First-principles data

GGA-PBEsol run on manganese nitride (Mn4N) (space group Pm-3m), -1.2% (111) biaxial strain finished: lattice constant a = 3.667 Å, density = 7.875 g/cm³, mean distance to the nearest neighbour = 1.982 Å, shortest distance from Mn to its first shell of neighbours = 1.833 Å, longest distance from Mn to its first shell of neighbours = 2.611 Å, strain normal to the (111) plane = 0.900 % [measured: unstrained Mn4N (Pm-3m): density 6.76 g/cm³ (X-ray); unstrained Mn4N (perovskite, Pm-3m): a = 3.87 Å]